We ran ωB97X-D3(BJ) on the gas-phase ligand exchange InF3 + Si(CH3)3(N(CH3)2) → In(N(CH3)2)F2 + SiF(CH3)3 and found that its R_In–F (reacting bond in reactant 1) is 1.92 Å, its Mayer bond order of the reacting In-F bond in the first reactant is 0.91, its atomic charge of In in the first reactant from Hirshfeld population analysis is 0.99 e, its bond distance d(Si–N) (reactant 2, reacting bond) is 1.74 Å, its BO_Mayer(Si–N) of the reacting bond in reactant 2 is 1.07 and its Hirshfeld charge on Si in the second reactant is 0.41 e.
When the gas-phase reaction InCl2F + HCl → InCl3 + HF is calculated with ωB97X-D3(BJ), the R_In–F (reacting bond in reactant 1) is 1.93 Å, the Mayer bond order of the reacting In-F bond in the first reactant is 0.88, the atomic charge of In in the first reactant from Hirshfeld population analysis is 0.77 e, the bond distance d(H–Cl) (reactant 2, reacting bond) is 1.28 Å and the BO_Mayer(H–Cl) of the reacting bond in reactant 2 is 0.99.
We ran ωB97X-D3(BJ) on the pre-reaction complex of the gas-phase protolysis InFI2 + HI → InI3 + HF (singlet) and found that its In-F bond length (bond that breaks during the reaction) is 1.97 Å, its bond order (Mayer) of the In–F bond broken on going from reactants to products is 0.78, its H-I bond length (bond that breaks during the reaction) is 1.61 Å, its bond order (Mayer) of the H–I bond broken on going from reactants to products is 0.95, its In–I distance (bond formed in the reaction) is 2.97 Å and its Mayer bond order (MBO) of the In–I bond created during the reaction is 0.37.
When the product complex of the gas-phase protolysis InF3 + PH3 → In(PH2)F2 + HF (singlet) is calculated with ωB97X-D3(BJ), the In-F bond length (bond that breaks during the reaction) is 2.35 Å, the bond order (Mayer) of the In–F bond broken on going from reactants to products is 0.27, the H-P bond length (bond that breaks during the reaction) is 4.11 Å, the bond order (Mayer) of the H–P bond broken on going from reactants to products is 0.00, the In–P distance (bond formed in the reaction) is 2.43 Å and the Mayer bond order (MBO) of the In–P bond created during the reaction is 1.10.
When the gas-phase reaction InF3 + HBr → InBrF2 + HF is calculated with ωB97X-D3(BJ), the R_In–F (reacting bond in reactant 1) is 1.92 Å, the Mayer bond order of the reacting In-F bond in the first reactant is 0.91, the atomic charge of In in the first reactant from Hirshfeld population analysis is 0.99 e, the bond distance d(H–Br) (reactant 2, reacting bond) is 1.42 Å and the BO_Mayer(H–Br) of the reacting bond in reactant 2 is 0.99.